Simulation summary

- Pt (space group Fm$\bar{3}$m), Cd solute atom at an Pt lattice site, coherent TB on (111),: r2SCAN meta-GGA (remark: this method missed its lab check) Δγ per 1% of sites (dilute random solution estimate) -3.1 mJ/m²
- Ir (space group Fm$\bar{3}$m), Au solute atom at an Ir lattice site, coherent TB on (111),: r2SCAN meta-GGA (remark: this method missed its lab check) Δγ per 1% of sites (dilute random solution estimate) -0.6 mJ/m²
- Ru (space group Fm$\bar{3}$m), Se substituting for Ru at an intrinsic stacking fault (ISF) on (111): r2SCAN (VASP) (remark: this method missed its lab check; the reference site may not be converged) Δγ per 1% of sites (dilute random solution estimate) 40.2 mJ/m²
- Rh (space group Fm$\bar{3}$m), Ga substituting for Rh at an intrinsic stacking fault (ISF) on (111): r2SCAN meta-GGA (remark: this method missed its lab check) Δγ per 1% of sites (dilute random solution estimate) -9.6 mJ/m²
- Cu (space group Fm$\bar{3}$m), Te solute atom at an Cu lattice site, coherent TB on (111),: r2SCAN meta-GGA (remark: this method missed its lab check) Δγ per 1% of sites (dilute random solution estimate) -6.5 mJ/m²
- Al (space group Fm$\bar{3}$m), Au solute atom at an Al lattice site, coherent TB on (111),: r2SCAN (VASP) (remark: this method missed its lab check) Δγ per 1% of sites (dilute random solution estimate) 1.7 mJ/m²
- Ag (space group Fm-3m), Mo on Ag's site at the coherent twin boundary on (111): r2SCAN meta-GGA (remark: this method missed its lab check) Δγ per 1% of sites (dilute random solution estimate) 0.6 mJ/m²